cubic metallic rhodium (space group Fm-3m, no. 225), pair of substitutional chlorine (replacing rhodium) and interstitial oxygen atoms, 108-site supercell by r2SCAN (remark: not checked against measurements; the interaction reaches far, so further shells and periodic images may matter; only an order of magnitude, with no vibrational entropy) -> log₁₀ Keq for the pairing reaction X + Y ⇌ XY at 100 °C (dilute limit, concentrations normalized per host atom) 12.5, log₁₀ Keq for the pairing reaction X + Y ⇌ XY at 400 °C (dilute limit, concentrations normalized per host atom) 6.6
Ru (space group P6_3/mmc, #194), interstitial-interstitial B–C complex, 96-atom host supercell by PBEsol on rescaled r²SCAN geometries (remark: not checked against measurements; may not be converged with the cell's size; only an order of magnitude, with no vibrational entropy) -> log₁₀ Keq for the pairing reaction X + Y ⇌ XY at 100 °C (dilute limit, concentrations normalized per host atom) 0.8, log₁₀ Keq for the pairing reaction X + Y ⇌ XY at 400 °C (dilute limit, concentrations normalized per host atom) 0.6
Ag (space group Fm-3m), In-Ni pair (In on Ag's site and Ni on Ag's site), 108-site supercell by RPBE on rescaled r²SCAN geometries (remark: not checked against measurements; only an order of magnitude, with no vibrational entropy) -> log₁₀ Keq for the pairing reaction X + Y ⇌ XY at 100 °C (dilute limit, concentrations normalized per host atom) 2.2, log₁₀ Keq for the pairing reaction X + Y ⇌ XY at 400 °C (dilute limit, concentrations normalized per host atom) 1.7
Mo (space group Im-3m), O-S pair (interstitial O and S on Mo's site), 108-site supercell by r2SCAN (remark: not checked against measurements; the interaction reaches far, so further shells and periodic images may matter; only an order of magnitude, with no vibrational entropy) -> log₁₀ Keq for the pairing reaction X + Y ⇌ XY at 100 °C (dilute limit, concentrations normalized per host atom) 24.0, log₁₀ Keq for the pairing reaction X + Y ⇌ XY at 400 °C (dilute limit, concentrations normalized per host atom) 13.1
NiSi (space group Pnma, #62), substitutional As-As pair on Si sites, isostructural with MnP, 96 atomic sites per supercell by RPBE on rescaled r²SCAN geometries (remark: not checked against measurements; only an order of magnitude, with no vibrational entropy) -> log₁₀ Keq for the pairing reaction X + Y ⇌ XY at 100 °C (dilute limit, concentrations normalized per host atom) 1.0, log₁₀ Keq for the pairing reaction X + Y ⇌ XY at 400 °C (dilute limit, concentrations normalized per host atom) 0.9
Al (space group Fm-3m, #225), Ru_Al-O_i pair, 108-atom host supercell by PBEsol on rescaled r²SCAN geometries (remark: not checked against measurements; may not be converged with the k-mesh; only an order of magnitude, with no vibrational entropy) -> log₁₀ Keq for the pairing reaction X + Y ⇌ XY at 100 °C (dilute limit, concentrations normalized per host atom) 1.7, log₁₀ Keq for the pairing reaction X + Y ⇌ XY at 400 °C (dilute limit, concentrations normalized per host atom) 1.4